Simulation summary

1. Ta diffusion along the Cu(111)/Si-terminated 3C-SiC(111) coincidence interface, 13:9 coincidence cell, rotation angle 13.9°, SiC strained by -1.4% and -1.4%: RPBE (remark: the same calculation in r2SCAN missed its lab check; an idealized interface) segregation energy from the energetically most favorable site in bulk copper (negative if exothermic) -0.99 eV
2. Mg diffusion along the coincidence interface of Cu(111) with Ta-terminated WC-type TaN(0001), matched at 4:3 surface cells, rotated by 30°, TaN strained by -0.6% and -0.6%: DFT-PBEsol (remark: the same calculation in r2SCAN missed its lab check; an idealized interface) segregation energy from the energetically most favorable site in bulk copper (negative if exothermic) -0.03 eV
3. Cl diffusion along the Σ7 (111) twist grain boundary in fcc Cu: RPBE (remark: the same calculation in r2SCAN missed its lab check) segregation energy from the energetically most favorable site in bulk copper (negative if exothermic) -0.50 eV
4. Pt diffusion along the coincidence interface of Cu(111) with bcc Ta(110), 14:10 lattice match, 10.2° rotation, strains of 3.1% and -2.7% in Ta: DFT (r2SCAN) (remark: this method missed its lab check; an idealized interface) segregation energy from the energetically most favorable site in bulk copper (negative if exothermic) -0.73 eV